{"compound": "reaction Ru(EtCp)(dmpd)* → Ru(EtCp)* + dmpd* on Ru(0001) precovered with 0.6 dmpd per nm²", "system": "1.59 nm² cell, dmpd: 2,4-dimethylpentadienyl", "method": "rev-vdW-DF2", "remark": "this method missed its lab check on clean surfaces' barriers; the path may rise further; only an estimate, as no saddle converged; further bonds break past the saddle", "barrier height from the adsorbed reactant to the transition state [eV]": 0.92}
{"compound": "the reaction BN(CH3)2* → N(CH3)2* + B* on Mo(110)", "method": "optB88-vdW//rev-vdW-DF2", "remark": "the same calculation in rev-vdW-DF2 missed its lab check", "barrier height from the adsorbed reactant to the transition state [eV]": 1.39}
{"compound": "the reaction O2* → 2 O* on Rh(111) precovered with 4.0 Cl per nm²", "system": "1.01 nm² cell", "method": "RPBE//rev-vdW-DF2", "barrier height from the adsorbed reactant to the transition state [eV]": 0.25, "activation energy of the reverse reaction from the separately adsorbed products [eV]": 2.29, "ΔΔE_TS (covered − clean, each vs. gas phase) [eV]": 0.34}
{"compound": "IrF6* → IrF5* + F* on Ir(111) precovered with 5.8 F/nm²", "system": "1.03 nm² cell", "method": "rev-vdW-DF2", "remark": "this method missed its lab check on clean surfaces' barriers", "barrier height from the adsorbed reactant to the transition state [eV]": 0.29, "E_TS relative to the gas-phase reactant [eV]": -1.93, "ΔΔE_TS (covered − clean, each vs. gas phase) [eV]": 0.24}
{"compound": "the reaction CH3CH2CH3* → CH3CH2CH2* + H* on Si/Ti-terminated C54-TiSi2(131) (axes a < b < c)", "method": "r2SCAN+rVV10//rev-vdW-DF2", "remark": "the same calculation in rev-vdW-DF2 missed its lab check; the barrier may be too low, as DFT didn't follow the whole path", "barrier height from the adsorbed reactant to the transition state [eV]": 0.91, "E_TS relative to the gas-phase reactant [eV]": 0.16}